Calculated properties

Task: estimate the DFT (r2SCAN) result for a NiCu2Sn4(001) slab in C2/m, #12 (15.4 Å thin film).
Answer: DOS within ~0.2 eV of EF 0.376 states/eV per atom

Q: What does HISS give for a neutral Ge-on-Ti antisite (15-fold site) in Ti3GeN in Cmcm (30-atom cell)?
A: The DOS within ~0.4 eV of EF is 0.392 states/eV per atom.

Task: estimate the DFT (r2SCAN) result for fluorine-site chlorine (site 3 of 4) in TlInTiF6 in Cm, #8 (1 in every 24 substituted) (remark: doubtful: the cell isn't fully relaxed).
Answer: calculated largest spacing between adjacent energy levels near the Fermi level 2.366 eV and calculated occupied-unoccupied gap 2.366 eV

Q: What does N12 give for a (110)-oriented film of BaSr2Zn (approximately 8 Å thick, indexed in the unit cell of the ordered structure)?
A: The calculated E_gap is 0.00 eV.

Task: estimate the DFT (PBEsol) result for molybdenum-site chromium (site 1 of 3) in TaW3Mo3N7 in Cm, #8 (1 in every 9 substituted).
Answer: substitution energy -0.59 eV

Q: What does hybrid DFT (HSE06) give for a Ni5Ge(110) slab in Cmme, #67 (8.1 Å thin film)?
A: The total magnetic moment per atom is 0.61 Bohr magnetons per atom.

Q: What does hybrid DFT (HSE06) give for TaNiP in Pnma, #62?
A: The DOS within ~0.4 eV of EF is 0.198 states/eV per atom.

Q: What does MS2 give for a Cd4HgS5(010) slab in Imm2, #44 (10.3 Å thin film)?
A: The ionization potential is 5.92 eV.

Q: What does DFT (PBEsol) give for the (110) surface of Hf2Pt2AlSb in I-42d (4.4 Å film)?
A: The surface energy σ is 1.86 J/m^2.

Q: What does DFT (PBEsol) give for platinum-site gold in BaPtSi3 in I4mm, #107 (1 in every 5 substituted)?
A: The DOS within ~0.4 eV of EF is 0.316 states/eV per atom.

Q: What does PET-OMat-S (machine-learned potential) give for Cd4TeS2Se in Cm, #8?
A: The polycrystalline shear modulus in the Voigt-Reuss-Hill approximation is 15.18 GPa, the aggregate Young's modulus Y (VRH) is 40.91 GPa, the highest Gamma-point phonon wavenumber of the calculated cell is 247.5 cm⁻¹, the ΔE_mix vs. Cm Cd4S3Se and Cm Cd4Te3Se is 19.36 meV atom⁻¹, the Poisson's ratio (Hill) is 0.348 and the longitudinal wave velocity of the polycrystalline aggregate is 3.579 km/s.

Q: What does DFT (r2SCAN) give for a neutral germanium vacancy in Y2Zn6Ge3 in P31m, #157 (33-atom simulation cell, with respect to the elemental phases)?
A: The E_f is 1.45 eV.

Task: estimate the DFT-LDA result for a neutral manganese vacancy in MnAl5 in P6_322, #182 (36-site supercell).
Answer: DOS within ~0.4 eV of EF 0.417 states/eV per atom, net spin magnetic moment per cell 0.000 μ_B and largest on-site spin moment 0.000 μ_B

Q: What does PET-OMAD-S (machine-learned potential) give for Li4Ba2AsP3 in Amm2?
A: The transverse sound velocity vt of the polycrystalline aggregate is 3.166 km/s and the θD^el is 382.1 K.

Task: estimate the DFT (PBEsol) result for Ga4P2NSb in Cm, #8.
Answer: DOS within ~0.4 eV of EF 0.137 states/eV per atom

Q: What does hybrid DFT (HSE06) give for an AlB2-type tantalum diboride(10-11) slab (16.6 Å thin film)?
A: The workfunction is 4.40 eV.
In the lab, TaB2 (P6/mmm) shows a work function of 4.09 eV (298 K).